* methylated amorphous SiO2 (a model of SiOCH), with 2.8 Si-CH3 and 1.4 OH per nm², reaction OH* + OctPO3H2 → C8H18O3P* + H2O (OctPO3H2 = octylphosphonic acid), 2.90 nm² cell, gas at 10 Pa: transition-state theory on ωB97M-V//r2SCAN+rVV10 (remark: r2SCAN+rVV10 missed its lab check on sticking probabilities; one patch of a glass that a learned potential made; the slab may have a lower form) Arrhenius activation energy Ea with the adsorbed state as initial state, T = 250 °C 0.76 eV, log10 of the surface reaction rate constant relative to the adsorbed state, k in s⁻¹, T = 250 °C 4.3, log10(k_−1/s⁻¹) for the reverse step at 250 °C 8.0, log10 of the reaction probability per surface collision at 250 °C -2.8